Crystal & Space group & Case & Functional & Result \\
\hline
Hf$_{6}$NO & #148 & neutral vacant Hf site, 32-atom cell, from the pure elements & GGA-PBEsol & formation enthalpy 3.6 eV \\
InSc$_{2}$N$_{3}$ & #129 & (100) face, 4.8 Å film & r²SCAN & surface formation energy 2.8 J/m^2 \\
Cu$_{2}$CoZr & #139 & (100) face, 3.6 Å film & GGA-PBEsol & surface formation energy 2.0 J/m^2 \\
CdMg$_{3}$S$_{4}$ & #215 & Tl replacing Cd, 1 in 8 & r²SCAN & lattice parameter a 5.730 angstrom; average nearest-neighbor distance at the 4-coordinate dopant site 2.731 angstrom; volume change per atom 0.852 % \\